Compound	Space group	Functional	G_Hill [GPa]	E_VRH [GPa]	Poisson's ratio (Voigt–Reuss–Hill average)	Speed of sound (longitudinal, polycrystalline) [km s⁻¹]	Aggregate shear-wave velocity VS [km s⁻¹]	θD from the mean sound velocity [K]
NbMoB	Cmcm	PET-OMat-S (machine-learned potential)	141.3	356.7	0.263	7.184	4.076	573.9